{"formula": "Ir5Au2Ga5 (001)", "sg": "P4mm, tetragonal", "xc": "r2SCAN", "surface energy [J/m2]": 0.96}
{"formula": "Sc2FeRu2Al", "sg": "Cmcm", "xc": "r2SCAN", "formation energy [eV/atom]": -0.50}
{"formula": "Ni2GaAlSi", "sg": "P3m1, trigonal", "xc": "HSE06", "computed band gap [eV]": 0.00}
{"formula": "ZnBeO2", "sg": "Pna21", "xc": "HSE06", "computed band gap [eV]": 4.79}